We ran PBEsol on As4BeMgSn2 (I-4) and found that its lowest zone-center optical phonon frequency (negative if imaginary) is 64.63 cm⁻¹.

When ordered In0.4Ga0.6P0.8Sb0.2 (R3m) (+1.6% biaxial strain in the (0001) plane) is calculated with PBEsol, the lowest zone-center optical phonon frequency (negative if imaginary) is 37.56 cm⁻¹.

We ran r2SCAN on Ba2ClN2 (C2/c) and found that its lowest zone-center optical phonon frequency (negative if imaginary) is 60.72 cm⁻¹.

We ran SevenNet-l3i5 (machine-learned potential) on CuMg4Sc4Zn (Cmmm) (remark: doubtful: it relaxed to a cell whose proportions differ from the given one's by over 8%) and found that its lowest zone-center optical phonon frequency (negative if imaginary) is 68.79 cm⁻¹.

When ordered VNi2Al1.5Ga1.5 (I4/mmm) is calculated with MACE-MPA-0 (machine-learned potential), the lowest zone-center optical phonon frequency (negative if imaginary) is 78.51 cm⁻¹.

When MnP-type NiSi (Pnma) (-1% uniaxial strain along [100]) is calculated with SevenNet-l3i5 (machine-learned potential), the lowest zone-center optical phonon frequency (negative if imaginary) is 120.8 cm⁻¹.

We ran r2SCAN on Cu2CdSiS4 (Pmn21) (+1.5% uniaxial strain along [010]) and found that its lowest zone-center optical phonon frequency (negative if imaginary) is 52.29 cm⁻¹, its ⟨ε_∞⟩ is 6.714 and its directionally averaged long-wavelength refractive index is 2.591.

We ran HSE06 on Si2WZr3 (Fmm2) and found that its lowest zone-center optical phonon frequency (negative if imaginary) is 115.2 cm⁻¹.

When AsBr6CsLi2 (R-3) is calculated with PBEsol, the lowest zone-center optical phonon frequency (negative if imaginary) is 32.93 cm⁻¹, the ⟨ε_∞⟩ is 3.565, the directionally averaged long-wavelength refractive index is 1.888 and the n_e − n_o is -0.244.

When delafossite CuO2Sc (R-3m) (+1% biaxial strain in the (11-20) plane) is calculated with PBEsol, the lowest zone-center optical phonon frequency (negative if imaginary) is 135.0 cm⁻¹.

When FrO2Y (P6_3/mmc) is calculated with PBEsol, the lowest zone-center optical phonon frequency (negative if imaginary) is 33.81 cm⁻¹, the ⟨ε_∞⟩ is 4.492, the directionally averaged long-wavelength refractive index is 2.119 and the n_e − n_o is -0.062.

We ran r2SCAN on GaGeTa2 (R3m) and found that its lowest zone-center optical phonon frequency (negative if imaginary) is 46.20 cm⁻¹.